Computed values

ωB97X-D3(BJ) gives the transition state of the gas-phase ligand exchange Ir(hfac)(CO)2 + AlH3 → IrH(CO)2 + AlH2(hfac) (singlet path, step 2 of 2; hfac: hexafluoroacetylacetonate) an Ir–O separation for the bond that undergoes scission in the reaction of 2.09 angstrom, a bond order (Mayer) of the Ir–O bond broken on going from reactants to products of 0.25, an Al–H separation for the bond that undergoes scission in the reaction of 1.83 angstrom, a bond order (Mayer) of the Al–H bond broken on going from reactants to products of 0.36, a separation of the iridium and hydrogen atoms between which the reaction forms a bond of 1.69 angstrom and an Ir-H MBO (bond formed on reaction) of 0.55. PBE0-D3(BJ)/SMD//B3LYP-D4 gives Sc–O bond cleavage in Sc(OH)$_{2}$(H$_{2}$O)-OSc(OH)$_{2}$(H$_{2}$O) (a cluster model of Sc$_{2}$O$_{3}$) by F⁻ in aqueous solution (3 additional explicit H₂O, etchant at 1 mol L⁻¹, path starting with binding of the new group at the metal center) (remark: this method missed its lab check; the change with temperature is unreliable; the metal has fewer neighbors than in many solids, so may react far more easily than its film; the metal may hold too few waters; ωB97M-V's barriers on metals are below measured ones; forms with a further bridge, which can be much lower, were left out) a log10 k (Eyring, per bond, k in s⁻¹, 80 °C, 1 M etchant) of 6.9. r2SCAN+rVV10 gives an isolated slab of 8 cation layers cleaved from bulk α-Al$_{2}$O$_{3}$ (corundum, R$\bar{3}$c) along the (0001) plane (indexed with a = 4.8 Å, b = 4.8 Å, c = 13.0 Å, 1 × (O → 2 F) per 20 Å² surface cell on each side) (remark: not checked against measurements) a surface formation energy (mean of both faces, relative to the crystal and free HF and H2O at 0 K) of 0.20 J m⁻², an energy relative to the bulk α (corundum, R-3c) phase and free HF and H2O at 0 K of 31.3 meV per cation, a reaction energy ΔE$_{r}$ of the pristine film with HF, releasing H$_{2}$O, per O replaced by 2 F (negative if favourable) of -2.372 eV, a magnitude of the vacuum-level offset between the two faces of 0.00 eV and a ΔIP vs. bare film (bulk VBM reference, mean of both surfaces) of 3.80 eV. HSE06 ΔSCF gives an In atom (bonded to 3 O at 2.04 to 2.13 Å and 1 N at 2.31 Å; bonded to the added N; 5.9 Å into the amorphous InGa3Zn2O8 from the interface) at an O vacancy with added N (charge +1; 6.7 Å into the amorphous InGa3Zn2O8 from the interface) in a stack of a-HfO$_{2}$-coated a-InGa$_{3}$Zn$_{2}$O$_{8}$ (remark: atoms' shifts narrowly missed their lab check; one small model of the interface; includes a wider rearrangement of the stack) an In 3d chemical shift from the average binding energy in the bulk-like region of the amorphous InGa$_{3}$Zn$_{2}$O$_{8}$ in the absence of the defect of 0.31 eV.